Calculated properties

formula, space group, system, functional, remark, result
BaSr2ReO6, I4/m, -, r²SCAN, -, formation energy from the elements -2.5 eV/atom
orthorhombic CoPt5, Cmmm, -, GGA-PBEsol, -, polycrystalline longitudinal sound velocity 4.539 km s⁻¹; S-wave velocity of the polycrystalline material 2.260 km s⁻¹; elastic Debye temperature θ_D 310.3 K
AsPN2F4, Cm, -, DD-RSH-CAM, -, calculated band-gap energy 9.0 eV
orthorhombic CaMgIn(001) surface, Pnma, 13.1 Å slab, HSE, -, work function 3.2 eV
Co4PdNi, Amm2, "(010) surface, 5.1 Å film", HSE, doubtful, work function 4.3 eV
monoclinic CsRbPdSe2, C2/m, -, HSE, -, cell volume per atom 31 Å3/atom
monoclinic InGa2Al3P6(100) surface, C2, 11.7 Å slab, r²SCAN, -, electron affinity χ 4.3 eV
BaAu5, P6/mmm, "(10-10) surface, 4.0 Å film", PET-OMAD-S (machine-learned potential), -, surface energy 1.1 J/m2